r2SCAN+rVV10 run on Sc₂CrF₈ (space group C2/m) (remark: doubtful) finished: directionally averaged hole effective mass (harmonic mean) = 3.407 mₑ